DFT results

Formula, Symmetry, Case, Functional, Result
GaS, -, "sheet, 2L, parallel orientation, S eclipsing S", PBE+D3, electron affinity (EA) 3.9 eV
HfTiTa2N4, "Pmm2, no. 25", 1/1 superlattice, PBEsol, DOS near EF (about ±0.4 eV) 0.404 states/eV per atom